Computed values

Crystal, Case, Theory, Cl 3p character of the vertically ionized orbital [%], Root-mean-square radius of the orbital emptied on vertical ionisation [Å]
gaseous NbCl4(OtBu), name: (tert-butoxo)tetrachloroniobium, ωB97M-V//ωB97X-D3(BJ), 100, 2.4